We ran LDA on a sheet of HfNI (R-3m) (2 layers) and found that its mean electron effective mass is 0.74 electron masses. When a neutral Th vacancy in ThSiS (I4/mmm) (30-atom cell) is calculated with PBEsol, the density of states within about 0.4 eV of the Fermi level is 0.334 states/eV per atom. When triclinic Si3GeN4O2 (P1, no. 1) is calculated with SCAN (remark: doubtful: it includes the strain energy of another functional's geometry), the energy of mixing from Ge2N2O and Si2N2O in the Cmc21 structure is 1.539 meV/atom. We ran PBE+D3(BJ) on the (11-20) surface of GaAl2PAs2 (P3m1) (7.9 Å film) and found that its calculated smallest direct gap is 1.417 eV. We ran HSE06@PBE on the neutral S_Se defect in trigonal Mo2SSeTe2 (P3m1, no. 156) (24-atom cell) and found that its calculated widest gap near the Fermi level is 0.944 eV and its calculated gap between filled and empty levels is 0.944 eV. We ran PBE+D3(BJ) on Al2SeS (R3m) and found that its formation energy is -0.78 eV per atom. When the (11-20) face of hexagonal KSn2AsBr2 (P-6m2, no. 187) (4.2 Å film) is calculated with SCAN, the calculated smallest direct gap is 1.566 eV. We ran rev-vdW-DF2 on the neutral W_Se defect in trigonal NbWS3Se (P3m1, no. 156) (24-atom cell, from the pure elements) and found that its formation energy is 4.55 eV. When the neutral V_C defect (6-fold site) in rhombohedral Al4C3 (under +1.5% of biaxial strain in the (0001) plane, 49-atom cell) is calculated with HSEsol, the calculated gap between filled and empty levels is 0.811 eV, the net spin moment of the cell is 2 μB and the largest spin moment on one atom is 0.051 μB. When rhombohedral CdCl2 (R-3m, no. 166) is calculated with PBE+D3(BJ), the lattice constant a is 3.856 Å, the lattice constant c is 17.57 Å, the density is 4.034 g/cm³, the mean distance to the nearest neighbour is 2.652 Å and the mean spacing of the layers is 5.858 Å. In experiments on it, a = 3.86, c = 17.5 Å (C19) and the density is 4.05 g/cm³ (hexagonal). We ran PBE on the neutral V_O defect (next to 2 Ge and 1 Ti) in orthorhombic TiGeO4 (Cmmm, no. 65) (24-atom cell) and found that its mean outward shift of the defect site's first shell of neighbours is 0.044 Å and its largest shift of a host atom is 0.287 Å. We ran PBEsol on orthorhombic NaLaHf2O6 (Imm2, no. 44) (remark: doubtful) and found that its hole mass (harmonic mean over directions) is 1.671 m_e. When hexagonal MnCoPb (P63/mmc, no. 194) is calculated with PBE, the net magnetic moment is 1.45 μB per atom. When the neutral V_O defect in scheelite-type ZrGeO4 (24-atom cell, from the pure elements) is calculated with MACE-MPA-0 (machine-learned potential), the formation energy is 4.05 eV. When the Cu_Zn defect in rhombohedral ScZnAlO4 (R3m, no. 160) (under -3% of biaxial strain in the (0001) plane (on the ordered crystal's own axes), 1 in 4) is calculated with PBEsol, the lattice constant a is 3.118 Å, the lattice constant c is 25.91 Å, the mean distance from the doped site to its 4 nearest neighbours is 1.951 Å and the change in volume per atom is 0.189 %. When the neutral V_B defect in cristobalite-type BAsO4 (I-4, no. 82) (30-atom cell) is calculated with revPBE+D3(BJ), the net spin moment of the cell is 1 μB and the largest spin moment on one atom is 0.476 μB.